Relaxed structures from a DFT study of Fe on Zr's site in HfZrO4 (P-1)

They can include metastable forms and reference structures, such as a clean host or a free molecule. Learned potentials proposed many of the starting structures, and made any amorphous part.

A periodic cell (FeHf12O48Zr11, charge +1, atomic moments summing to 2.9 μB), relaxed in HSE06 with forces of up to 0.11 eV/Å left:
72
Lattice="-6.0065 5.1987 -5.2178 -6.0416 -5.2094 -5.2139 -3.3502 0.0228 10.493" pbc="T T T"
O -8.645 -0.872 -7.054
Fe -10.135 0.124 -6.962
Hf -7.36 -2.428 -6.268
Hf -7.353 2.78 -6.336
O -9.256 1.495 -6.103
O -10.904 -1.041 -5.456
O -6.251 1.267 -5.107
O -6.283 -3.914 -5.046
O -11.554 1.49 -4.847
O -8.159 3.415 -4.511
O -8.117 -1.709 -4.443
Hf -9.807 -2.802 -4.104
Hf -9.891 2.366 -4.07
Zr -12.035 -0.151 -3.687
Zr -6.939 -0.213 -3.68
O -8.641 0.905 -3.388
O -5.368 -1.372 -2.707
O -10.486 -1.348 -2.744
O -5.237 3.908 -2.743
O -5.79 1.398 -2.487
O -5.689 -3.95 -2.369
O -10.915 1.346 -2.378
O -7.658 4.268 -1.875
O -12.795 -0.895 -1.781
O -7.65 -0.902 -1.805
O -2.554 -0.947 -1.821
Zr -9.312 0.242 -1.473
Zr -4.238 0.235 -1.506
Zr -14.484 0.217 -1.449
Hf -6.398 2.892 -1.072
Hf -6.442 -2.409 -1.012
O -3.026 1.726 -0.783
O -8.168 -3.504 -0.74
O -8.119 1.744 -0.746
O -10.037 -1.269 -0.097
O -4.92 -1.216 -0.09
O -5.338 1.364 0.147
O -10.449 1.289 0.197
O -12.347 -1.702 0.826
O -7.304 -1.63 0.803
O -7.169 3.538 0.781
Hf -8.937 -2.82 1.122
Hf -8.873 2.416 1.109
Zr -0.924 -0.266 1.507
Zr -11.096 -0.225 1.523
Zr -6.04 -0.197 1.548
O -2.584 0.921 1.827
O -7.78 -4.281 1.902
O -12.897 0.838 1.902
O -7.736 0.936 1.887
O -4.475 -1.351 2.519
O -9.57 3.836 2.55
O -9.662 -1.358 2.561
O -10.082 -3.868 2.822
O -10.081 1.326 2.792
O -4.898 1.35 2.771
O -6.785 -0.91 3.447
Zr -3.343 0.233 3.732
Zr -8.473 0.239 3.768
Hf -5.561 2.841 4.147
Hf -5.586 -2.38 4.201
O -7.264 1.729 4.484
O -7.265 -3.524 4.571
O -4.019 -1.261 5.14
O -9.173 3.919 5.146
O -9.133 -1.28 5.169
O -4.458 1.291 5.388
O -6.334 -1.739 6.088
Hf -7.998 2.397 6.345
Hf -8.07 -2.77 6.396
Zr -5.131 -0.212 6.795
O -6.846 0.894 7.082

A periodic cell (FeHf12O48Zr11, atomic moments summing to 3.9 μB), relaxed in HSE06 with forces of up to 0.18 eV/Å left:
72
Lattice="-6.0065 5.1987 -5.2178 -6.0416 -5.2094 -5.2139 -3.3502 0.0228 10.493" pbc="T T T"
O -8.642 -0.809 -7.023
Fe -10.114 0.221 -6.993
Hf -7.371 -2.413 -6.263
Hf -7.391 2.776 -6.314
O -9.176 1.642 -6.072
O -10.935 -1.247 -5.287
O -6.282 -3.908 -5.055
O -6.255 1.272 -5.098
O -11.51 1.397 -4.915
O -8.132 3.438 -4.457
O -8.117 -1.721 -4.426
Hf -9.851 -2.771 -4.12
Hf -9.864 2.343 -4.114
Zr -12.029 -0.194 -3.682
Zr -6.928 -0.223 -3.674
O -8.635 0.884 -3.389
O -5.36 -1.388 -2.715
O -10.468 -1.349 -2.679
O -5.277 3.87 -2.72
O -5.8 1.373 -2.478
O -5.654 -3.935 -2.385
O -10.917 1.345 -2.408
O -12.783 -0.88 -1.752
O -7.631 -0.899 -1.781
O -2.539 -0.907 -1.81
O -7.643 4.294 -1.83
Zr -14.492 0.22 -1.46
Zr -9.32 0.233 -1.474
Zr -4.242 0.227 -1.505
Hf -6.434 -2.422 -1.01
Hf -6.402 2.873 -1.045
O -8.177 -3.485 -0.752
O -3.045 1.748 -0.802
O -8.134 1.738 -0.748
O -10.028 -1.265 -0.071
O -4.913 -1.251 -0.096
O -5.349 1.293 0.146
O -10.469 1.293 0.166
O -7.27 -1.681 0.83
O -7.221 3.519 0.814
O -12.335 -1.733 0.86
Hf -8.938 -2.822 1.133
Hf -8.902 2.411 1.113
Zr -0.91 -0.261 1.523
Zr -11.121 -0.202 1.519
Zr -6.036 -0.21 1.546
O -12.861 0.87 1.766
O -2.586 0.913 1.824
O -7.795 -4.319 1.865
O -7.755 0.908 1.865
O -4.469 -1.354 2.508
O -9.584 3.845 2.545
O -9.662 -1.356 2.576
O -10.087 -3.853 2.813
O -10.074 1.341 2.783
O -4.914 1.363 2.76
O -6.767 -0.872 3.457
Zr -3.337 0.239 3.716
Zr -8.474 0.249 3.763
Hf -5.58 -2.374 4.17
Hf -5.558 2.836 4.172
O -7.31 -3.448 4.468
O -7.277 1.749 4.475
O -4.019 -1.257 5.131
O -9.145 -1.258 5.167
O -9.157 3.934 5.155
O -4.46 1.294 5.383
O -6.326 -1.723 6.066
Hf -8.038 -2.778 6.359
Hf -8.02 2.408 6.36
Zr -5.135 -0.207 6.79
O -6.865 0.885 7.073

A periodic cell (FeHf12O48Zr11, charge -1, atomic moments summing to 4.9 μB), relaxed in HSE06:
72
Lattice="-6.0065 5.1987 -5.2178 -6.0416 -5.2094 -5.2139 -3.3502 0.0228 10.493" pbc="T T T"
O -8.547 -0.883 -7.014
Fe -10.142 0.23 -6.761
Hf -7.377 -2.379 -6.298
Hf -7.383 2.796 -6.292
O -9.095 1.698 -6
O -10.919 -1.237 -5.332
O -6.263 -3.934 -5.096
O -6.252 1.268 -5.089
O -11.431 1.336 -5.012
O -8.11 -1.739 -4.406
O -8.109 3.467 -4.422
Hf -9.84 -2.795 -4.125
Hf -9.822 2.365 -4.122
Zr -12.032 -0.198 -3.693
Zr -6.919 -0.236 -3.675
O -8.629 0.881 -3.379
O -5.332 -1.366 -2.714
O -10.473 -1.345 -2.701
O -5.36 3.811 -2.745
O -5.831 -3.872 -2.474
O -5.81 1.336 -2.467
O -10.928 1.349 -2.429
O -12.786 -0.88 -1.772
O -7.638 -0.9 -1.779
O -2.522 -0.89 -1.81
O -7.655 4.314 -1.794
Zr -14.503 0.228 -1.472
Zr -9.339 0.229 -1.471
Zr -4.239 0.225 -1.503
Hf -6.438 -2.434 -1.061
Hf -6.418 2.865 -1.073
O -8.194 -3.472 -0.761
O -8.152 1.739 -0.758
O -3.04 1.733 -0.791
O -10.047 -1.267 -0.078
O -4.907 -1.262 -0.101
O -5.355 1.292 0.141
O -10.478 1.292 0.175
O -12.365 -1.72 0.841
O -7.24 -1.708 0.825
O -7.203 3.504 0.812
Hf -8.94 -2.804 1.121
Hf -8.908 2.403 1.116
Zr -6.033 -0.219 1.541
Zr -0.874 -0.214 1.547
Zr -11.183 -0.207 1.587
O -2.624 0.896 1.82
O -7.773 -4.302 1.851
O -12.877 0.895 1.879
O -7.745 0.903 1.85
O -9.59 -1.34 2.54
O -4.467 -1.349 2.511
O -9.573 3.864 2.527
O -10.078 -3.834 2.782
O -10.049 1.367 2.79
O -4.931 1.37 2.758
O -6.763 -0.878 3.455
Zr -3.347 0.241 3.713
Zr -8.478 0.238 3.755
Hf -5.585 -2.38 4.181
Hf -5.571 2.84 4.167
O -7.29 -3.475 4.487
O -7.281 1.743 4.467
O -4.021 -1.26 5.13
O -9.14 3.938 5.143
O -9.149 -1.259 5.161
O -4.471 1.293 5.375
O -6.336 -1.72 6.067
Hf -8.054 -2.827 6.389
Hf -8.043 2.409 6.364
Zr -5.144 -0.209 6.781
O -6.859 0.903 7.079

A periodic cell (FeHf12O48Zr11, charge -2, atomic moments summing to 3.9 μB), relaxed in HSE06 with forces of up to 0.12 eV/Å left:
72
Lattice="-6.0065 5.1987 -5.2178 -6.0416 -5.2094 -5.2139 -3.3502 0.0228 10.493" pbc="T T T"
O -8.466 -0.924 -7.039
Fe -10.211 0.196 -6.774
Hf -7.364 -2.378 -6.308
Hf -7.397 2.796 -6.271
O -9.065 1.764 -5.969
O -10.954 -1.303 -5.259
O -6.249 -3.953 -5.118
O -6.248 1.263 -5.082
O -11.461 1.35 -4.989
O -8.103 -1.751 -4.397
O -8.094 3.484 -4.394
Hf -9.846 -2.794 -4.121
Hf -9.801 2.357 -4.143
Zr -12.029 -0.204 -3.689
Zr -6.912 -0.244 -3.671
O -8.623 0.872 -3.371
O -5.312 -1.353 -2.713
O -10.463 -1.346 -2.679
O -5.385 3.787 -2.745
O -5.92 -3.818 -2.538
O -5.81 1.328 -2.457
O -10.924 1.339 -2.423
O -12.784 -0.877 -1.766
O -7.631 -0.899 -1.774
O -2.506 -0.866 -1.805
O -7.65 4.33 -1.771
Zr -14.509 0.226 -1.48
Zr -9.342 0.227 -1.463
Zr -4.237 0.225 -1.5
Hf -6.427 -2.441 -1.069
Hf -6.424 2.864 -1.06
O -8.201 -3.461 -0.769
O -8.152 1.735 -0.752
O -3.043 1.735 -0.787
O -10.05 -1.268 -0.072
O -4.902 -1.26 -0.102
O -5.359 1.276 0.143
O -10.477 1.298 0.172
O -12.368 -1.733 0.84
O -7.239 -1.702 0.822
O -7.231 3.511 0.821
Hf -8.938 -2.8 1.12
Hf -8.918 2.4 1.124
Zr -6.029 -0.226 1.54
Zr -11.203 -0.212 1.614
Zr -0.863 -0.202 1.553
O -7.775 -4.307 1.841
O -12.883 0.897 1.803
O -7.739 0.907 1.849
O -2.643 0.875 1.814
O -4.468 -1.352 2.511
O -9.524 -1.342 2.532
O -9.57 3.876 2.514
O -10.08 -3.831 2.768
O -10.043 1.375 2.792
O -4.936 1.374 2.758
O -6.751 -0.865 3.46
Zr -3.348 0.241 3.711
Zr -8.482 0.235 3.75
Hf -5.58 -2.381 4.175
Hf -5.571 2.84 4.174
O -7.302 -3.45 4.449
O -7.282 1.743 4.462
O -4.02 -1.258 5.126
O -9.122 3.94 5.147
O -9.145 -1.256 5.163
O -4.472 1.292 5.371
O -6.33 -1.715 6.062
Hf -8.055 -2.83 6.381
Hf -8.052 2.407 6.364
Zr -5.142 -0.206 6.778
O -6.86 0.904 7.077

A periodic cell (FeHf12O48Zr11, charge +4), relaxed in HSE06 with forces of up to 0.14 eV/Å left:
72
Lattice="-6.0065 5.1987 -5.2178 -6.0416 -5.2094 -5.2139 -3.3502 0.0228 10.493" pbc="T T T"
Fe -10.416 -0.128 -6.974
O -8.922 -0.776 -6.943
Hf -7.259 -2.496 -6.24
O -10.137 1.313 -5.823
O -11.088 -1.016 -5.567
O -6.25 -3.879 -5.05
O -6.24 1.301 -5.133
O -11.29 1.445 -4.989
O -8.216 -1.57 -4.609
O -8.115 3.44 -4.59
Hf -9.764 -2.843 -4.098
Hf -9.777 2.528 -3.92
Zr -12.073 -0.234 -3.651
Zr -6.916 -0.193 -3.71
O -8.574 0.997 -3.376
O -10.474 -1.336 -2.806
O -5.376 -1.433 -2.691
O -5.278 3.829 -2.745
O -5.772 1.318 -2.496
O -5.758 -4.146 -2.363
O -10.907 1.393 -2.418
O -7.72 -0.975 -1.913
O -7.706 4.169 -1.946
O -2.518 -1.006 -1.85
O -12.756 -0.923 -1.798
Zr -9.366 0.219 -1.514
Zr -4.186 0.203 -1.502
Zr -14.399 0.265 -1.454
Hf -6.486 -2.314 -1.052
Hf -6.499 2.762 -1.101
O -2.972 1.705 -0.782
O -8.075 -3.549 -0.684
O -8.131 1.645 -0.715
O -10.033 -1.27 -0.111
O -4.899 -1.218 -0.058
O -10.469 1.29 0.173
O -5.302 1.381 0.151
O -7.274 -1.604 0.74
O -7.193 3.517 0.76
O -12.349 -1.684 0.878
Hf -8.923 -2.786 1.131
Hf -8.893 2.399 1.112
Zr -0.912 -0.26 1.487
Zr -11.153 -0.135 1.494
Zr -6.043 -0.157 1.559
O -7.645 -4.192 1.915
O -7.733 0.951 1.909
O -2.498 0.983 1.866
O -12.909 0.884 2.036
O -9.478 3.88 2.546
O -9.785 -1.314 2.592
O -4.452 -1.27 2.568
O -9.986 -3.865 2.803
O -10.1 1.369 2.79
O -4.848 1.361 2.786
O -6.823 -0.948 3.391
Zr -8.477 0.22 3.756
Zr -3.299 0.243 3.768
Hf -10.486 2.923 4.128
Hf -5.58 -2.348 4.197
Hf -5.53 2.807 4.17
O -7.219 1.686 4.512
O -7.213 -3.525 4.596
O -9.123 -1.268 5.184
O -3.996 -1.261 5.152
O -9.077 3.98 5.153
O -4.407 1.309 5.399
O -6.322 -1.687 6.057
Hf -7.945 2.335 6.335
Hf -7.976 -2.782 6.411
Zr -5.087 -0.209 6.79
O -6.791 0.894 7.116

A periodic cell (FeHf12O48Zr11, charge -4, atomic moments summing to 2.3 μB), relaxed in HSE06 with forces of up to 0.16 eV/Å left:
72
Lattice="-6.0065 5.1987 -5.2178 -6.0416 -5.2094 -5.2139 -3.3502 0.0228 10.493" pbc="T T T"
O -8.433 -0.945 -7.026
Fe -11.162 0.028 -6.584
Hf -7.357 -2.383 -6.296
Hf -7.402 2.817 -6.266
O -9.047 1.844 -5.987
O -10.847 -1.404 -5.171
O -6.22 -3.953 -5.14
O -6.253 1.258 -5.092
O -11.453 1.452 -4.959
O -8.059 -1.789 -4.355
O -8.061 3.499 -4.399
Hf -9.743 2.363 -4.179
Hf -9.824 -2.809 -4.085
Zr -12.019 -0.202 -3.746
Zr -6.907 -0.237 -3.66
Zr -6.809 5.001 -3.615
O -8.621 0.859 -3.377
O -5.373 3.676 -2.757
O -5.288 -1.333 -2.708
O -6.019 -3.707 -2.578
O -10.436 -1.358 -2.634
O -5.814 1.285 -2.457
O -10.916 1.336 -2.42
O -12.787 -0.88 -1.77
O -7.629 -0.877 -1.759
O -2.492 -0.839 -1.818
O -7.758 4.238 -1.813
Zr -14.496 0.23 -1.486
Zr -4.233 0.242 -1.497
Zr -9.373 0.227 -1.449
Hf -6.428 -2.389 -1.053
Hf -6.416 2.884 -1.006
O -8.192 -3.459 -0.773
O -3.023 1.722 -0.772
O -8.173 1.72 -0.746
O -10.056 -1.266 -0.051
O -4.898 -1.225 -0.103
O -10.5 1.302 0.165
O -5.352 1.263 0.154
O -12.371 -1.761 0.837
O -7.251 -1.683 0.824
O -7.234 3.442 0.861
Hf -8.946 -2.793 1.12
Hf -8.936 2.382 1.117
Zr -6.02 -0.22 1.542
Zr -11.31 -0.2 1.684
O -12.931 0.9 1.672
O -7.796 -4.319 1.814
O -2.645 0.839 1.817
O -7.752 0.888 1.842
O -4.487 -1.36 2.502
O -9.567 3.881 2.503
O -9.477 -1.359 2.553
O -10.091 -3.831 2.757
O -10.049 1.377 2.786
O -4.949 1.373 2.756
O -6.738 -0.846 3.467
Zr -8.491 0.226 3.733
Zr -3.336 0.228 3.697
Hf -5.57 -2.387 4.158
Hf -5.567 2.852 4.174
O -7.318 -3.397 4.38
O -7.279 1.732 4.439
O -4.023 -1.258 5.127
O -9.082 3.94 5.138
O -9.14 -1.242 5.17
O -4.475 1.296 5.371
O -6.332 -1.704 6.051
Hf -8.059 2.385 6.344
Hf -8.058 -2.81 6.358
Zr -5.135 -0.203 6.77
O -6.854 0.905 7.066

A periodic cell (FeHf12O48Zr11, charge +2, atomic moments summing to 3.8 μB), relaxed in HSE06 with forces of up to 0.15 eV/Å left:
72
Lattice="-6.0065 5.1987 -5.2178 -6.0416 -5.2094 -5.2139 -3.3502 0.0228 10.493" pbc="T T T"
O -8.652 -0.865 -7.051
Fe -10.152 0.114 -6.982
Hf -7.354 -2.424 -6.269
Hf -7.335 2.794 -6.339
O -9.345 1.49 -6.063
O -10.945 -0.968 -5.445
O -6.259 1.273 -5.115
O -6.28 -3.906 -5.041
O -11.591 1.483 -4.871
O -8.142 3.432 -4.5
O -8.116 -1.694 -4.443
Hf -9.78 -2.817 -4.091
Hf -9.829 2.409 -4.06
Zr -6.937 -0.191 -3.696
Zr -12.063 -0.24 -3.628
O -8.635 0.931 -3.384
O -10.483 -1.365 -2.727
O -5.388 -1.355 -2.723
O -5.215 3.916 -2.729
O -5.791 1.41 -2.491
O -10.942 1.362 -2.425
O -5.694 -3.946 -2.341
O -7.65 4.266 -1.87
O -2.558 -0.954 -1.821
O -12.795 -0.921 -1.768
O -7.671 -0.875 -1.807
Zr -4.233 0.244 -1.51
Zr -9.34 0.256 -1.481
Zr -14.487 0.219 -1.438
Hf -6.489 -2.346 -1.083
Hf -6.412 2.88 -1.066
O -8.176 -3.491 -0.755
O -8.136 1.747 -0.756
O -3.023 1.735 -0.779
O -10.019 -1.27 -0.088
O -4.922 -1.218 -0.106
O -5.326 1.38 0.15
O -10.467 1.281 0.175
O -12.341 -1.713 0.829
O -7.219 -1.721 0.812
O -7.178 3.502 0.8
Hf -8.936 -2.83 1.128
Hf -8.896 2.398 1.108
Zr -11.101 -0.23 1.523
Zr -6.021 -0.182 1.548
Zr -0.906 -0.249 1.52
O -2.57 0.922 1.835
O -7.756 -4.294 1.902
O -12.907 0.839 1.897
O -7.75 0.896 1.858
O -4.45 -1.343 2.513
O -9.661 -1.361 2.561
O -9.571 3.83 2.558
O -10.061 -3.869 2.822
O -10.087 1.329 2.785
O -4.895 1.334 2.773
O -6.776 -0.912 3.431
Zr -3.334 0.224 3.74
Zr -8.467 0.233 3.757
Hf -5.591 -2.375 4.197
Hf -5.545 2.814 4.17
O -7.258 1.714 4.486
O -7.266 -3.524 4.567
O -4.018 -1.269 5.147
O -9.129 -1.272 5.16
O -9.167 3.927 5.155
O -4.445 1.286 5.396
O -6.339 -1.729 6.079
Hf -7.992 2.393 6.34
Hf -8.065 -2.758 6.389
Zr -5.129 -0.217 6.798
O -6.84 0.899 7.09

A periodic cell (FeHf12O48Zr11, charge +4, atomic moments summing to 3.7 μB), relaxed in HSE06 with forces of up to 0.28 eV/Å left:
72
Lattice="-6.0065 5.1987 -5.2178 -6.0416 -5.2094 -5.2139 -3.3502 0.0228 10.493" pbc="T T T"
Fe -10.211 0.032 -7.064
O -8.696 -0.853 -7.033
Hf -7.344 -2.444 -6.252
O -9.306 1.479 -6.057
O -10.947 -0.883 -5.495
O -6.269 1.272 -5.13
O -6.282 -3.9 -5.024
O -8.137 3.446 -4.502
O -8.111 -1.7 -4.415
Hf -9.751 -2.854 -4.07
Hf -9.851 2.473 -4.009
Zr -6.939 -0.171 -3.698
Zr -12.108 -0.224 -3.639
O -8.675 0.93 -3.433
O -10.48 -1.354 -2.747
O -5.415 -1.357 -2.71
O -5.178 3.928 -2.731
O -5.77 1.445 -2.505
O -10.965 1.379 -2.432
O -5.671 -3.963 -2.298
O -7.652 4.188 -1.866
O -2.567 -0.994 -1.817
O -12.778 -0.91 -1.763
O -7.673 -0.79 -1.759
Zr -9.461 0.146 -1.552
Zr -4.228 0.232 -1.513
Zr -14.466 0.239 -1.421
Hf -6.517 -2.335 -1.066
Hf -6.292 2.932 -1.07
O -8.187 -3.479 -0.762
O -8.089 1.74 -0.819
O -3.022 1.726 -0.761
O -10.039 -1.297 -0.101
O -4.907 -1.231 -0.089
O -10.414 1.266 0.142
O -5.333 1.389 0.142
O -5.596 -3.696 0.358
O -12.336 -1.725 0.843
O -7.219 -1.731 0.822
O -7.166 3.483 0.781
Hf -8.951 -2.83 1.136
Hf -8.926 2.432 1.167
Zr -0.923 -0.256 1.513
Zr -11.104 -0.22 1.502
Zr -6.028 -0.176 1.552
O -7.767 0.889 1.781
O -7.777 -4.301 1.897
O -12.92 0.83 1.901
O -2.555 0.902 1.863
O -9.688 -1.348 2.561
O -4.448 -1.319 2.551
O -9.542 3.848 2.582
O -10.062 -3.868 2.837
O -4.88 1.336 2.775
O -10.081 1.358 2.765
O -6.781 -0.896 3.425
Zr -8.487 0.204 3.738
Zr -3.334 0.213 3.768
Hf -5.6 -2.367 4.203
Hf -5.566 2.786 4.169
Hf -10.611 2.854 4.168
O -7.277 1.706 4.465
O -7.265 -3.504 4.568
O -9.129 -1.268 5.161
O -3.987 -1.298 5.165
O -9.142 3.94 5.178
O -4.452 1.265 5.397
O -6.324 -1.736 6.085
Hf -7.966 2.36 6.318
Hf -8.063 -2.739 6.388
Zr -5.126 -0.216 6.81
O -6.834 0.876 7.091

A periodic cell (FeHf12O48Zr11, charge -4, atomic moments summing to 3.9 μB), relaxed in HSE06 with forces of up to 0.16 eV/Å left:
72
Lattice="-6.0065 5.1987 -5.2178 -6.0416 -5.2094 -5.2139 -3.3502 0.0228 10.493" pbc="T T T"
O -8.432 -0.909 -6.992
Fe -10.165 0.203 -6.835
Hf -7.336 -2.393 -6.304
Hf -7.397 2.803 -6.28
O -9.091 1.773 -5.996
O -10.95 -1.301 -5.254
O -6.262 -3.957 -5.112
O -6.268 1.257 -5.092
O -11.465 1.356 -4.97
O -8.102 -1.764 -4.377
O -8.092 3.471 -4.388
Hf -9.865 -2.787 -4.127
Hf -9.814 2.349 -4.136
Zr -12.032 -0.205 -3.691
Zr -6.906 -0.249 -3.675
O -8.629 0.862 -3.383
O -10.451 -1.321 -2.682
O -5.308 -1.347 -2.698
O -5.341 3.795 -2.742
O -5.933 -3.804 -2.525
O -5.819 1.338 -2.473
O -10.936 1.318 -2.424
O -12.776 -0.863 -1.765
O -7.621 -0.875 -1.769
O -2.506 -0.854 -1.795
O -7.616 4.349 -1.771
Zr -14.503 0.228 -1.47
Zr -9.348 0.227 -1.454
Zr -4.25 0.23 -1.498
Hf -6.425 2.877 -1.069
Hf -6.456 -2.438 -1.036
O -8.187 -3.449 -0.754
O -8.151 1.755 -0.773
O -3.045 1.751 -0.805
O -10.031 -1.267 -0.076
O -4.886 -1.256 -0.087
O -10.471 1.303 0.144
O -5.359 1.275 0.108
O -12.389 -1.744 0.823
O -7.242 -1.701 0.833
O -7.228 3.497 0.827
Hf -8.938 -2.797 1.114
Hf -8.928 2.398 1.122
Zr -11.142 -0.24 1.647
Zr -5.99 -0.219 1.588
Zr -0.865 -0.208 1.58
O -7.789 -4.329 1.84
O -12.909 0.873 1.755
O -7.785 0.872 1.821
O -2.674 0.855 1.779
O -4.414 -1.421 2.542
O -9.565 3.883 2.527
O -9.409 -1.397 2.61
O -5.046 1.434 2.68
O -10.087 -3.862 2.78
O -10.078 1.425 2.776
O -6.694 -0.826 3.491
Zr -8.512 0.229 3.714
Zr -3.411 0.253 3.667
Hf -5.568 -2.385 4.185
Hf -5.569 2.835 4.179
O -7.32 -3.423 4.43
O -7.289 1.75 4.448
O -9.139 3.94 5.146
O -9.146 -1.261 5.197
O -4.024 -1.26 5.159
O -4.503 1.297 5.372
O -6.327 -1.728 6.084
Hf -8.032 2.407 6.336
Hf -8.047 -2.844 6.394
Zr -5.139 -0.203 6.769
O -6.874 0.886 7.069

A periodic cell (FeHf12O48Zr11, charge +3, atomic moments summing to 4.5 μB), relaxed in HSE06 with forces of up to 0.25 eV/Å left:
72
Lattice="-6.0065 5.1987 -5.2178 -6.0416 -5.2094 -5.2139 -3.3502 0.0228 10.493" pbc="T T T"
Fe -10.243 0.017 -7.065
O -8.726 -0.85 -7.02
Hf -7.324 -2.452 -6.257
O -9.331 1.445 -6.086
O -10.982 -0.92 -5.514
O -6.247 1.28 -5.136
O -6.271 -3.891 -5.036
O -11.568 1.493 -4.854
O -8.113 -1.689 -4.461
O -8.121 3.448 -4.514
Hf -9.76 -2.829 -4.091
Hf -9.823 2.466 -4.013
Zr -6.926 -0.191 -3.709
Zr -12.064 -0.233 -3.641
O -8.637 0.935 -3.444
O -10.468 -1.352 -2.761
O -5.382 -1.371 -2.72
O -5.197 3.914 -2.747
O -5.776 1.416 -2.505
O -10.924 1.386 -2.427
O -5.681 -3.968 -2.304
O -7.636 4.262 -1.883
O -2.548 -0.986 -1.825
O -12.764 -0.905 -1.76
O -7.664 -0.862 -1.827
Zr -9.35 0.247 -1.501
Zr -4.218 0.234 -1.514
Zr -14.448 0.237 -1.442
Hf -6.5 -2.335 -1.076
Hf -6.435 2.853 -1.063
O -8.142 1.742 -0.77
O -3.005 1.723 -0.784
O -8.168 -3.478 -0.748
O -10.013 -1.263 -0.098
O -4.891 -1.245 -0.101
O -5.312 1.372 0.144
O -10.465 1.282 0.166
O -7.221 -1.695 0.803
O -7.16 3.487 0.802
O -12.319 -1.723 0.852
Hf -8.93 -2.821 1.131
Hf -8.893 2.394 1.105
Zr -11.101 -0.209 1.507
Zr -0.92 -0.243 1.506
Zr -6.019 -0.174 1.553
O -2.552 0.933 1.843
O -7.736 -4.281 1.891
O -12.937 0.802 1.888
O -7.744 0.896 1.852
O -4.434 -1.31 2.535
O -9.69 -1.352 2.569
O -9.53 3.842 2.558
O -10.042 -3.875 2.822
O -10.084 1.344 2.773
O -4.876 1.345 2.776
O -6.768 -0.904 3.427
Zr -8.462 0.225 3.744
Zr -3.322 0.233 3.755
Hf -10.593 2.859 4.145
Hf -5.582 -2.365 4.196
Hf -5.527 2.813 4.164
O -7.245 1.716 4.476
O -7.259 -3.497 4.552
O -9.116 -1.268 5.162
O -4.002 -1.263 5.153
O -9.129 3.944 5.158
O -4.438 1.291 5.401
O -6.318 -1.738 6.085
Hf -7.955 2.363 6.32
Hf -8.041 -2.747 6.379
Zr -5.106 -0.221 6.799
O -6.826 0.876 7.087

A periodic cell (FeHf12O48Zr11, charge +4), relaxed in DD-RSH-CAM:
72
Lattice="-6.0065 5.1987 -5.2178 -6.0416 -5.2094 -5.2139 -3.3502 0.0228 10.493" pbc="T T T"
O -8.776 -0.88 -7.011
Fe -10.33 -0.094 -7.038
Hf -7.366 -2.409 -6.257
O -10.057 1.336 -5.773
O -11.016 -1.125 -5.475
O -6.243 -3.868 -5.072
O -6.24 1.323 -5.118
O -11.286 1.43 -5.011
O -8.108 3.444 -4.565
O -8.131 -1.688 -4.427
Hf -9.781 -2.827 -4.101
Hf -9.764 2.494 -3.941
Zr -12.011 -0.26 -3.692
Zr -6.911 -0.194 -3.687
O -8.582 0.962 -3.348
O -10.475 -1.347 -2.752
O -5.294 3.824 -2.771
O -5.374 -1.419 -2.708
O -5.751 1.321 -2.475
O -5.799 -4.05 -2.395
O -10.896 1.38 -2.42
O -2.524 -1.01 -1.866
O -7.687 4.196 -1.88
O -12.781 -0.916 -1.834
O -7.662 -0.921 -1.791
Zr -9.372 0.221 -1.475
Zr -4.191 0.204 -1.493
Zr -14.442 0.281 -1.481
Hf -6.423 -2.38 -1.093
Hf -6.42 2.806 -1.082
O -8.107 -3.5 -0.718
O -8.141 1.684 -0.71
O -2.992 1.685 -0.746
O -10.04 -1.274 -0.091
O -4.907 -1.23 -0.068
O -10.488 1.284 0.188
O -5.326 1.351 0.155
O -12.37 -1.689 0.797
O -7.245 -1.661 0.791
O -7.214 3.504 0.79
Hf -8.97 -2.778 1.124
Hf -8.929 2.403 1.117
Zr -0.885 -0.2 1.523
Zr -11.198 -0.179 1.551
Zr -5.993 -0.15 1.551
O -7.654 -4.211 1.839
O -7.729 0.926 1.868
O -2.567 0.914 1.864
O -12.902 0.896 1.996
O -9.5 3.904 2.535
O -9.732 -1.306 2.571
O -4.456 -1.289 2.567
O -10.009 -3.828 2.79
O -10.056 1.399 2.795
O -4.872 1.356 2.77
O -6.811 -0.928 3.396
Zr -3.316 0.23 3.75
Zr -8.507 0.219 3.76
Hf -10.489 2.944 4.142
Hf -5.573 -2.367 4.202
Hf -5.548 2.819 4.16
O -7.232 -3.503 4.538
O -7.243 1.693 4.474
O -9.092 4.01 5.128
O -4.011 -1.268 5.154
O -9.177 -1.22 5.168
O -4.412 1.298 5.378
O -6.355 -1.685 6.028
Hf -7.971 2.355 6.349
Hf -8.031 -2.803 6.404
Zr -5.113 -0.207 6.779
O -6.789 0.915 7.106
